SiHCl3 adsorbed on Si-terminated CoSi2(111) precovered with 4.0 (Cp) per nm², 1.49 nm² cell by rev-vdW-DF2 (remark: the layer has a lower arrangement that the search missed) -> maximum Cl-Si bond length within the adsorbate 2.06 Å, d(Si–H) in the adsorbate 1.47 Å